DFT results

formula & space group & case & functional & result \\
\hline
CdZrO3 & R-3 & - & DFT (LDA) & bulk modulus B0 164 GPa \\
B2AsSb & No. 115 & +3% biaxial strain in the (100) plane & DFT-PBEsol & c lattice constant 5.172 angstrom; crystallographic density Dx 5.490 g/cm^3; avg. NN distance rNN 2.169 angstrom; minimum first-shell coordination distance d_min of Sb 2.250 angstrom; longest Sb bond length in the first coordination shell 2.281 angstrom; perpendicular strain ε⊥ along the (100) normal -0.810 % \\
TiSiC2 & No. 115 & -2% biaxial strain in the (110) plane & DFT-PBE & V/N 11.6 Å³/atom \\
Si4GeC3 & P-43m & - & DFT-PBEsol & Hill-averaged shear modulus GH 106.5 GPa; Young's modulus E in the Hill approximation 261.9 GPa; highest zone-center phonon frequency of the computed cell 650.4 1/cm; enthalpy of mixing ΔH_mix from the F-43m end members SiC and SiGe 388.9 meV per atom; Poisson's ratio νH in the Hill approximation 0.230; Vickers hardness (empirical model) 16.08 GPa \\